Computed values

amorphous Si3N4 with 4.3 NH2 and 4.3 NH per nm², reaction N-H* + MoCl5 → N-MoCl4* + HCl at a full inhibitor layer of butylamine (bound by BuNH2 → C4H11N*; 1.7 per nm²), less one molecule per cell,, 1.16 nm² cell, gas at 10 Pa / transition-state theory on HSE06-D3(BJ)//r2SCAN+rVV10 (remark: not checked against measurements; its edge-sharing tetrahedra may be unusually reactive; its electronic state is in doubt; one patch of a glass that a learned potential made; the separated products may be too high; the slab has a lower form; with estimated vibrations) / Arrhenius activation energy of desorption of the gaseous product (400 °C) 0.91 eV / log10 of the rate constant of desorption of the gaseous product in s⁻¹ (400 °C) 9.2
methylated amorphous SiO2 (a model of SiOCH), with 2.8 Si-CH3 and 1.4 OH per nm², carrying the product of O-H* + RuCp2 → O-Ru(C5H5)* + CpH, reaction Ru(C5H5)* + H2 → RuH* + CpH, A = 1.45 nm², P = 10 Pa / transition-state theory on rev-vdW-DF2//r2SCAN+rVV10 (remark: not checked against measurements; one patch of a glass that a learned potential made; the slab may have a lower form; with estimated vibrations) / Arrhenius activation energy of desorption of the gaseous product (250 °C) 3.16 eV / log10 of the rate constant of desorption of the gaseous product in s⁻¹ (250 °C) -11.9